## NbW2S3Te3 in No. 8, 2D slab, 3-layer
HSE06 results
DOS within ~0.2 eV of EF: 0.291 states/eV per atom

## ReOF2 in C2/m, sheet, 1 layer
r²SCAN+rVV10 results
DOS within ~0.2 eV of EF: 0.178 states/eV per atom